We ran HSE06+SOC on electrons in normal spinel Mg2SnO4 in Fd-3m and found that its Seebeck coefficient (1e+18 cm⁻³ doping, 300 K) is -348 μV K⁻¹, its Seebeck coefficient (1e+19 cm⁻³ doping, 300 K) is -164 μV K⁻¹ and its Seebeck coefficient (1e+20 cm⁻³ doping, 300 K) is -46 μV K⁻¹.
We ran HSE06+SOC on conduction-band electrons in Bi2Ge3S6 in C2/m and found that its Seebeck coefficient (1e+18 cm⁻³ doping, 300 K) is -340 μV K⁻¹, its Seebeck coefficient (1e+19 cm⁻³ doping, 300 K) is -160 μV K⁻¹, its Seebeck coefficient (1e+20 cm⁻³ doping, 300 K) is -35 μV K⁻¹ and its Seebeck coefficient (1e+21 cm⁻³ doping, 300 K) is -29 μV K⁻¹.
We ran r2SCAN+SOC on conduction-band electrons in ErSCl in Pmmn and found that its Seebeck coefficient (1e+18 cm⁻³ doping, 300 K) is -536 μV K⁻¹, its Seebeck coefficient (1e+19 cm⁻³ doping, 300 K) is -346 μV K⁻¹, its Seebeck coefficient (1e+20 cm⁻³ doping, 300 K) is -195 μV K⁻¹ and its Seebeck coefficient (1e+21 cm⁻³ doping, 300 K) is -83 μV K⁻¹.
When p-type transport in Sr2ScAlO5 in Ima2 is calculated with r2SCAN+SOC, the Seebeck coefficient (1e+18 cm⁻³ doping, 300 K) is 570 μV K⁻¹, the Seebeck coefficient (1e+19 cm⁻³ doping, 300 K) is 372 μV K⁻¹, the Seebeck coefficient (1e+20 cm⁻³ doping, 300 K) is 179 μV K⁻¹ and the Seebeck coefficient (1e+21 cm⁻³ doping, 300 K) is 61 μV K⁻¹.